GGA-PBEsol gives ScInGa2O6 (R3) (R3 order with 50% unlike pairs) a ΔE relative to the R3 ordered structure (54% unlike pairs) of -1.345 meV per atom.
MACE-MPA-0+D3(BJ) (machine-learned potential) gives Sc2InAlO6 (R3) (R3 order with 77% unlike pairs) a ΔE relative to the R3 ordered structure (54% unlike pairs) of 9.529 meV per atom.